Calculated properties

- Ba$_{4}$Zn$_{3}$Bi$_{3}$ (space group Cm, no. 8): PBEsol (remark: doubtful: the cell and its end members may not have kept one structure) mixing energy relative to Ba$_{2}$Zn$_{3}$ and Ba$_{2}$Bi$_{3}$ in the Immm structure 9.951 meV atom⁻¹